transition-state theory on HSE06-D3(BJ)//r2SCAN+rVV10 (no better than guessing on published processes) gives the initial uptake of AsH3 with no inhibitor on Cl-terminated Si(100)-(2×1) (one Cl per dimer atom) vs. a-SiO2 (4.1 OH/nm²) (P_prec = 10 Pa) (remark: r2SCAN+rVV10 missed its lab check on sticking probabilities; first steps on ideal surfaces, not a film's selectivity; one patch of a glass that a learned potential made; the limits are for a further step that takes 1 s or no time; the slab has a lower form; this approach missed its lab check on selectivity) a lower limit of log10 of the uptake rate on Cl-terminated Si over that on SiO2 (400 °C) of 6.2, a lower limit of log10 of the uptake rate on Cl-terminated Si over that on SiO2 (500 °C) of 5.3, a lower limit of log10 of the uptake rate on Cl-terminated Si over that on SiO2 (600 °C) of 4.7, a upper limit of log10 of the uptake rate on Cl-terminated Si over that on SiO2 (400 °C) of 10.7, a upper limit of log10 of the uptake rate on Cl-terminated Si over that on SiO2 (500 °C) of 9.3 and a upper limit of log10 of the uptake rate on Cl-terminated Si over that on SiO2 (600 °C) of 8.2.